Calculated properties

When the Si(CH3)2(OH)* fragmentation step giving Si(CH3)(OH)* + CH3* on an Mo(110) slab is calculated with r²SCAN+rVV10//rev-vdW-DF2 (remark: the same calculation in rev-vdW-DF2 missed its lab check), the activation barrier from the adsorbed reactant is 0.52 eV.